First-principles data

Crystal; Symmetry; System; Method; Remark; Result
MnCo4Ga3; R-3m, #166; -3.6% biaxial strain in the (0001) plane, other dimensions held; DFT-PBEsol; -; calculated electronic band gap 0.00 eV
TaPdAl; I4mm; -; PET-OMat-S (machine-learned potential); -; bulk modulus B 171 GPa
Pd3Sn; Pmmn, #59; -; hybrid DFT (HSE06); -; electronic DOS in a window of about ±0.2 eV centered on the Fermi energy 0.293 states/eV per atom
PdSi2; Fm-3m; -; hybrid DFT (HSE06); -; volume per atom 15.9 Å³/atom
Ba2Ru2RhAuB4; C222, #21; -; DFT-PBEsol; without LO-TO splitting; highest-frequency Γ mode without LO–TO splitting 680 cm-1
CsSnH; Ama2, #40; +1.5% shear strain between [010] and [100]; evGW@r2SCAN; -; calculated minimum direct energy gap 1.815 eV
TiNb3C2; P3m1, #156; -; SevenNet-0 (machine-learned potential); -; volume per atom 14.0 Å³/atom
orthorhombic perovskite YInO3; -; +1.6% biaxial strain in the (010) plane, other dimensions held; DD-r2SCANH; -; calculated minimum direct energy gap 5.051 eV
CaTeO4; P2/c, #13; -; GAM; -; direction-averaged hole mass mh (harmonic mean) 3.182 m0
FrRb2Ag3As2; R-3m; -; DFT-PBEsol; -; "arithmetic mean of the Voigt and Reuss shear moduli 11.70 GPa; modulus of elasticity (Hill average) 30.18 GPa; stiffness matrix element C11 38.75 GPa; stiffness matrix element C12 13.01 GPa; stiffness matrix element C13 17.78 GPa"
Al2InGa2As5; Cm, #8; -; DFT-PBEsol; without LO-TO splitting; highest-frequency Γ mode without LO–TO splitting 355 cm-1
GaB2N2P; I-4m2, #119; +2.4% biaxial strain in the (001) plane, other dimensions held; DFT-PBEsol; -; "mean nearest-neighbour distance 1.805 Å; minimum first-shell coordination distance d_min of Ga 1.943 Å; distance from Ga to its farthest first-shell neighbor 1.943 Å"
AgCr2BiF8; I422, #97; -; hybrid DFT (HSE06); -; maximum spin magnetic moment on a single atom 3.301 μ_B
NaCu2PSe2S2; Fmm2, #42; -; r2SCAN+D3(BJ); -; volume per atom 20.0 Å³/atom
L12 HfPt3; Pm-3m, #221; -1.5% biaxial strain in the (001) plane; hybrid DFT (HSE06); -; lowest Γ-point phonon frequency excluding acoustic modes (imaginary reported as negative) 111.9 cm-1
Ta3In; Pm-3n, #223; -; PET-OMat-S (machine-learned potential); without LO-TO splitting; highest-frequency Γ mode without LO–TO splitting 212 cm-1
ZrC; P6/mmm, #191; -; DFT-PBEsol; -; electronic DOS in a window of about ±0.2 eV centered on the Fermi energy 0.468 states/eV per atom
CdZnSSe; P3m1, #156; -0.8% biaxial strain in the (0001) plane; Stillinger-Weber (force field); -; lowest Γ-point phonon frequency excluding acoustic modes (imaginary reported as negative) 39.97 cm-1
ScRhCuAu; Pmmm, #47; -; PET-MAD-S 1.6 (machine-learned potential); -; "arithmetic mean of the Voigt and Reuss shear moduli 69.90 GPa; modulus of elasticity (Hill average) 180.8 GPa; Poisson's ratio (Hill) 0.294; polycrystalline longitudinal elastic wave velocity vl 4.639 km s⁻¹; isotropic aggregate VS 2.507 km s⁻¹; θD from the mean sound velocity 336.0 K"
W2Nb4C5Si; P3m1, #156; -; LDA (VWN); -; electronic DOS in a window of about ±0.4 eV centered on the Fermi energy 0.548 states/eV per atom
CaZnAl; C2/m, #12; -; DFT-PBEsol; -; bulk modulus B 54 GPa
CuScSiTe4; I-4, #82; -; DFT (LDA); -; volume per atom 30.4 Å³/atom
Cd3Ir2Ag; P4/mmm; -; r2SCAN-L; -; electronic DOS in a window of about ±0.4 eV centered on the Fermi energy 0.492 states/eV per atom
Mg2Cd3Se5; I-4m2, #119; -0.5% biaxial strain in the (001) plane; hybrid DFT (HSE06); -; calculated minimum direct energy gap 2.232 eV
InGa3N3As; Cm, #8; +3% biaxial strain in the (010) plane, other dimensions held; DFT (r2SCAN); -; lowest Γ-point phonon frequency excluding acoustic modes (imaginary reported as negative) 79.63 cm-1
BaPt4Zn; F-43m, #216; -; DFT-PBEsol; without LO-TO splitting; highest-frequency Γ mode without LO–TO splitting 216 cm-1
Zn2Ge2P2SbAs; P1, #1; +2.4% biaxial strain in the (001) plane; hybrid DFT (HSE06); -; "distance from Zn to its farthest first-shell neighbor 2.649 Å; perpendicular strain ε⊥ along the (001) normal -2.240 %"
RbScO2; P63/mmc; at 4.5 GPa; hybrid DFT (HSE06); -; ΔV/V0 -3.882 %
Ti3ZnIn2; P4/mmm, #123; -; DFT (LDA); -; calculated electronic band gap 0.00 eV
Pt2RhAl; P4/mmm, #123; -; HSE12; -; bulk modulus B 256 GPa
Ta2Cu3IrAl2; P4mm, #99; -; DFT-PBEsol; -; "lowest Γ-point phonon frequency excluding acoustic modes (imaginary reported as negative) 67.14 cm-1; basal-plane resistivity due to electron-phonon scattering at 300 K 17.19 μΩ·cm; c-axis electron-phonon resistivity at 300 K 44.35 μΩ·cm; electron-phonon coupling parameter 0.475; mean free path le of conduction electrons at 300 K 6.885 nm"
Hf2ZrCuN; P4/mmm; on the lattice of Hf2ZrAgN; r2SCAN-L; -; electronic DOS in a window of about ±0.2 eV centered on the Fermi energy 0.467 states/eV per atom